DFT results

Formula & Case & Theory & Remark & Base-10 logarithm of the uptake rate on Ru(0001) relative to SiO₂ at 250 °C & Base-10 logarithm of the uptake rate on Ru(0001) relative to SiO₂ at 400 °C & Base-10 logarithm of the uptake rate on Ru(0001) relative to SiO₂ at 550 °C \\
\hline
bare Ru(0001) versus amorphous SiO2 with 4.1 OH per nm² & initial uptake of WCl5 with no inhibitor, precursor at 10 Pa & transition-state theory on r²SCAN+rVV10 (no better than guessing on published processes) & this method missed its lab check on sticking probabilities; first steps on ideal surfaces, not a film's selectivity; one patch of a glass that a learned potential made; the slab has a lower form; this approach missed its lab check on selectivity; uptake on Ru(0001) may be too high & 0.1 & 0.7 & 1.2 \\